Formula  System  Functional  Remark  (+2/+1) charge transition level above the VBM of 4H-SiC [eV]  (+1/0) charge transition level above the VBM of 4H-SiC [eV]
O vacancy near the nitrided SiO2/4H-SiC interface (polar faces)  defect 2.0 Å deep in amorphous SiO2 from interface no. 1, nitridated SiO2 on the Si face of (0001) 4H-SiC, at a site bound to 2 Si  r2SCAN  one site in one model; the carrier is trapped on other atoms nearby; its rebonding leaves an atom further out short of a bond; the same calculation in HSE06 missed its lab check  0.89  1.91